Calculated properties

According to RPBE//rev-vdW-DF2, SiI₂ adsorbed on the (110) facet of tetragonal-phase MoSi₂ terminated by molybdenum and silicon (remark: the same calculation in rev-vdW-DF2 missed its lab check on binding energies; some starts fell apart, so it may be short-lived) has a harmonic Gibbs free energy of adsorption at 10 Pa and 200 °C of -0.74 eV, a harmonic Gibbs free energy of adsorption at 10 Pa and 300 °C of -0.48 eV and a harmonic Gibbs free energy of adsorption at 10 Pa and 400 °C of -0.21 eV. According to rev-vdW-DF2, an ordered monolayer of the thiol C18H38S (R-SH → RS* + ½ H2, R = octadecyl) on bare Ru(0001) (3.97 molecules per nm², 1 per cell) (remark: not checked against measurements) has a per-molecule reaction energy ΔE_r (from the uncoated surface and gaseous reactant, ΔE_r < 0 favorable) of -3.64 eV, a monolayer formation energy per unit area from the uncoated surface and the gas (negative if favourable) of -14.5 eV/nm² and a substrate work function before coating of 5.39 eV. At the DD-PBE0 on HSE06 geometries level, a N-on-O substitution paired with a F-on-O substitution (NO–FO) in zircon-type HfSiO₄ (-1 charge state, S = 1/2, symmetry close to Cs) (remark: this charge is never the stable one) shows a total spin population on the F atoms of 0.00 electrons, a total spin population on the Hf atoms of 0.05 electrons, a total spin population on the N atoms of 0.07 electrons, a total spin population on the O atoms of 0.33 electrons and a total spin population on the Si atoms of 0.54 electrons. At the r2SCAN+rVV10 on rev-vdW-DF2 geometries level, an ordered monolayer of the amine C10H6F17N (R-NH2 → RNH2*, R = 1H,1H,2H,2H-perfluorodecyl) on bare tetragonal SrTiO3(001), SrO-ended (molecules packed at 3.3 per nm², 1 to a cell) (remark: this kind of calculation missed its lab check; such changes were mostly too negative) shows a coating-induced vacuum level shift without band bending of -0.30 eV. According to transition-state theory with Eckart tunneling on ωB97M-V//ωB97X-D3(BJ) (ωB97X-V for some structures), the gas-phase ligand exchange WHCl4 + SiH4 → WH2Cl3 + SiH3Cl (remark: not checked against measurements; strong spin-orbit coupling is left out) has a log₁₀[k_∞(100 °C)/(cm³ molec⁻¹ s⁻¹)] of -19.9, a log₁₀[k_∞(200 °C)/(cm³ molec⁻¹ s⁻¹)] of -18.6, a log₁₀[k_∞(300 °C)/(cm³ molec⁻¹ s⁻¹)] of -17.7 and a log₁₀[k_∞(400 °C)/(cm³ molec⁻¹ s⁻¹)] of -17.0. At the harmonic transition-state theory on optB88-vdW//rev-vdW-DF2 level, the reaction HCOOH* → HCOO* + H* on Rh(211) precovered with 1.7 (Cp) per nm² (1.78 nm² cell) (remark: the same calculation in rev-vdW-DF2 missed its lab check on clean surfaces' barriers; the search may have missed a lower arrangement of the layer; any barrier to entering the layer is left out) shows a log10 γ (reaction probability per gas-phase collision with the surface, no blocking by the layer, 300 °C) of 0.0. At the r2SCAN+rVV10 level, the reaction Si-H + H2 → Si-H + H2 of one molecule with one Si-H bond in hydrogenated amorphous silicon carbonitride (a-SiCN:H, 21 at.% H, Si₄₆N₃₂C₂₆H₂₈ cell) (single site chosen for low TS energy, bond length: 1.47 Å, attacked Si coordination: 1 H + 2 N + 1 C, leaving H coordination: 1 Si) (remark: the glass is a bond-switching model; this glass's gap and easiest reactions may be those of defects; an exchange, so it measures only a rearrangement of the glass) shows a ΔE_ZPE for the reaction of the free gas with the empty glass, with the by-product removed to the gas phase of 0.00 eV. At the r2SCAN level, an O-on-P substitution paired with an O-on-P substitution (OP–OP) in InP (charge +2, C2v symmetry, atom: one of the defect's two O, with 3 In as neighbours) (remark: the structure may be metastable in r2SCAN) shows a largest eigenvalue of the on-site force-constant matrix (all other atoms held fixed) of 8.93 eV/Å², an on-site force constant along the intermediate principal axis (all other atoms fixed) of 8.24 eV/Å² and an on-site force constant along the softest direction (all other atoms fixed) of 2.82 eV/Å². According to r2SCAN+rVV10, the reaction Ga-O + NH3 → Ga-NH2 + H-O of one molecule with one Ga-O bond in amorphous-phase Ga₂O₃ (one typical site with d(Ga–O) = 1.84 Å, CN(attacked Ga) = 4 O, CN(leaving O) = 3 Ga, ∠Ga–O–Ga = 114° and 114° to this bond, evaluated in the reactant complex) (remark: a learned potential made the glass; other bonds change too) has a net charge on the attacked Ga by Bader partitioning of 1.90 e, a Bader charge of the leaving oxygen of -1.28 e, a net atomic charge of the molecule's N from Bader analysis of -1.32 e and a net atomic charge of the transferred H from Bader analysis of 0.44 e. At the r2SCAN level, the O atom (of those within 4 Å) whose 1s level changes most at interstitial H (charge -1) in a-In–Ga–Zn–O with cation ratio In:Ga:Zn = 3:2:1 (remark: such values missed their lab check; a learned potential made the glass; some sites aren't minima in HSE06; some sites include a lasting rearrangement of the glass; most sites probably have a lower form) shows a ¹⁷O NMR quadrupolar coupling magnitude abs(C_Q), averaged over the 6 sites with 3 O–In and 1 O–Zn bonds each of 2.19 MHz. At the HSE06 level, a Sc-on-Hf substitution paired with a F-on-O substitution (ScHf–FO) in HfO₂ in Pca2₁, no. 29 (charge +1, spin 1/2, on the O site with 3 Hf at a mean 2.10 Å, about C1 symmetry, nucleus: Hf with 7 O at 2.03 to 2.24 Å, 2.24 Å from the atom with the most spin) (remark: a lower, rearranged state exists; the electron may be partly the host's own; the isotropic part lacks core polarization) shows a hafnium-177 hyperfine interaction tensor eigenvalue closest to zero of -14.2 MHz, a hafnium-177 hyperfine interaction tensor eigenvalue with the middle absolute value of -15.4 MHz and a largest-magnitude principal value of the ¹⁷⁷Hf hyperfine tensor of -16.7 MHz. At the PBE0-D3(BJ)//ωB97X-D3(BJ) level, an intermediate of the gas-phase reaction Ru(C2H5)Cp(CO)2 + Si(NH2)4 → Ru(C2H5)(NH2)(CO)2 + Si(NH2)3(cyclo[CHCHCHCHCH]) (singlet, with both the old and the new bonds; second reactant: a molecular model of an amino group; surface modeled: silicon nitride) (remark: not checked against measurements) shows a relative enthalpy at 298 K (vs. separated reactants) of 77.3 kJ mol⁻¹. At the HSE06 on r2SCAN geometries level, an O atom (bonded to 3 In and 1 Ga; 3.95 Å from the defect) at interstitial H (charge -1; as a hydroxyl; nearest metals In at 2.6 Å, In at 2.6 Å, In at 2.7 Å, Ga at 3.1 Å and In at 3.1 Å) in amorphous In-Ga-Zn oxide (In:Ga:Zn = 4:1:1) (remark: such values missed their lab check; a learned potential made the glass; metals trap two of the electrons, and in HSE06 such forms are almost never as stable as charge +1; includes a lasting rearrangement of the glass) shows a ¹⁷O quadrupole coupling constant (C_Q) of -3.18 MHz. According to RPBE//r2SCAN+rVV10, the reaction Zr(NMe2)4 → Zr(NMe2)3* + NMe2* (dissociative adsorption) on anatase TiO₂(101), bare (A_cell = 1.16 nm²) (remark: not checked against measurements) has a reactant adsorption energy (negative if bound) of 0.40 eV, an energy of reaction from isolated reactants to product of 0.57 eV and a reaction energy from the separated reactants to the product, at the best site found of -0.05 eV. At the binary-encounter-Bethe (BEB) theory on G0W0 levels//ωB97X-D3(BJ) level, gaseous SiH2(SMe) (name: dihydrido(methanethiolato)silicon) (remark: not checked against measurements) shows a total electron-impact ionization cross section Q_ion(10 eV) of 0.358 Å², a total electron-impact ionization cross section Q_ion(12 eV) of 1.09 Å², a total electron-impact ionization cross section Q_ion(15 eV) of 2.69 Å², a total electron-impact ionization cross section Q_ion(20 eV) of 5.55 Å², a total electron-impact ionization cross section Q_ion(30 eV) of 9.23 Å² and a total electron-impact ionization cross section Q_ion(50 eV) of 11.6 Å². According to HSE06 on r2SCAN geometries, an O atom (neighbours Ga at 1.82 Å (which has 4 O), Zn at 1.99 Å (4 O), In at 2.10 Å (5 O); 2.57 Å from the defect) at an O vacancy (charge +2; the missing O was bonded to 2 In and 1 Ga; nearest metals In at 1.4 Å, In at 2.5 Å, Zn at 2.9 Å, Ga at 3.0 Å and Zn at 3.3 Å) in a-In–Ga–Zn–O with cation ratio In:Ga:Zn = 5:1:3 (remark: such values missed their lab check; a learned potential made the glass; includes a lasting rearrangement of the glass) has a ¹⁷O quadrupole coupling constant (C_Q) of 6.32 MHz and an electric-field-gradient (EFG) asymmetry η of 0.15. According to HSE06 on r2SCAN geometries, R3m-phase InGaZnO₄ doped on the Zn site at As/(As + Zn) = 11.1 at.% (1.4×10²¹ As atoms/cm³) (crystal with Ga and Zn in different layers, neutral dopants repeated periodically, lattice constants of the undoped crystal (r2SCAN), site symmetry 1, SOC excluded) (remark: not checked against measurements; another form is close in energy, and other methods may prefer it) has a doping-induced conduction band edge shift (aligned at the host cores) of 0.081 eV, a fraction of spectral weight preserved at the conduction band edge of 82 % and a projection of the CBM state onto As of 4.9 %. According to r2SCAN, Al₂O₃/GaN(0001) with Ga_Al near the interface (4.9 Å into the amorphous Al2O3 from interface 2, the N face, (000-1), of GaN against Al2O3, at a site bonded to 5 O, Fermi level at the VBM of GaN, against α-Ga and fcc Al) (remark: one site in one model; includes a wider rearrangement of the stack; not converged with the cell's size; not checked against measurements) has a formation energy of the -2 charge state of 10.36 eV. According to BEEF-vdW on rev-vdW-DF2 geometries, an ordered monolayer of the thiol C12H23F3S (R-SH → RS* + H*, R = 12,12,12-trifluorododecyl, H* on a surface anion) on bare AlN(10-10) (3.24 molecules per nm², 1 per cell) (remark: not checked against measurements) has a per-molecule reaction energy ΔE_r (from the uncoated surface and gaseous reactant, ΔE_r < 0 favorable) of -3.68 eV. At the HSE06 ΔSCF on r2SCAN+rVV10 geometries level, a surface Zr atom (bonded to 6 O and H; 1.8 Å below the adsorbate-free surface's top heavy atom) beside intact adsorbed SiH2(NEt2)2 on OH-terminated m-ZrO₂(-111) (4.5 bridging OH nm⁻²) (surface concentration Γ = 0.75 nm⁻²) (remark: its lab check passed, but had no case like this; its calibration, in a metal, may not carry over; a bond of the surface opens; less sure for a transition metal in a compound) shows a Zr 3d5/2 core ionization energy (relative to the vacuum level of the surface with no adsorbate, calibrated using one experimental peak) of 186.22 eV. At the DD-RSH-CAM level, an interstitial Ar atom (Arᵢ) in ordered In₀.₂₅Al₀.₇₅P in P-43m, no. 215 (ordered alloy) (remark: the carriers may be the host's own; a lower state may be missing; this method missed its lab check) shows a most positive stable charge state of 2 e and a minimum stable charge state of 0.00 e. At the binary-encounter-Bethe (BEB) theory on G0W0 levels//ωB97X-D3(BJ) level, gaseous Be(OH) (name: hydroxoberyllium) (remark: not checked against measurements) shows a total electron-impact ionization cross section Q_ion(10 eV) of 0.246 Å², a total electron-impact ionization cross section Q_ion(12 eV) of 0.534 Å², a total electron-impact ionization cross section Q_ion(15 eV) of 1.10 Å², a total electron-impact ionization cross section Q_ion(20 eV) of 1.98 Å², a total electron-impact ionization cross section Q_ion(30 eV) of 3.11 Å² and a total electron-impact ionization cross section Q_ion(50 eV) of 3.97 Å². According to ωB97M-V/SMD//B3LYP-D4, Hf–O bond cleavage in Hf(OH)₃-OHf(OH)₃ (a cluster model of HfO₂) by aqueous NH₂OH attacking through its O atom (3 extra explicit H2O, [etchant] = 1 M, incoming ligand coordinates to the metal first) (remark: this method missed its lab check; includes the metal's uptake of water; the metal may hold too few waters; forms with a further bridge, which can be much lower, were left out) has a relative electronic energy of TS1 (Hf–O bond forming, separated reactants = 0) of -147.1 kJ mol⁻¹, an INT electronic energy vs. separated reactants (non-water ligand added to metal, target bond unbroken) of -198.6 kJ mol⁻¹ and an electronic energy ΔE of the second TS (rupture of the Hf–O bond) measured from the separated reactants of -137.3 kJ mol⁻¹. According to HISS, oxygen vacancy (V_O) in the vicinity of the HfO₂/GaN(0001) interface (a-HfO₂/GaN(000-1) N-face, interface 2, 1.5 Å into the a-HfO₂, site bonded to 3 Hf, E_F = E_VBM(GaN), O₂ molecule reference) (remark: one site in one model; not checked against measurements) has a formation energy of the +1 charge state of 3.73 eV, a formation energy of the -1 charge state of 10.65 eV and a formation energy of the -2 charge state of 15.21 eV.